Calculated properties

formula & symmetry & theory & result \\
\hline
BrLa$_2$NO & C2/m & r2SCAN & average electron effective mass 1.50 m_e \\
SrCa2V2O8 & R-3 & r2SCAN & mean net atomic charge of Sr from Bader analysis 1.68 e; mean net atomic charge of Ca from Bader analysis 1.64 e; mean net atomic charge of V from Bader analysis 2.23 e; mean net atomic charge of O from Bader analysis -1.18 e \\